Computed values

H at an interstitial site near the interface between the WS2 monolayer and its amorphous HfO2 overlayer, monolayer WS2, 0.4 Å from interface 1, O CN = 1 at q = +1, Hf CN = 1 at q = -1 by r2SCAN+rVV10 (remark: one site in one model; a metastable level in HSE06; its depth differs with its charge; the same calculation in HSE06 missed its lab check) → thermodynamic charge transition level ε(0/-1) relative to the valence band maximum of monolayer WS2 0.26 eV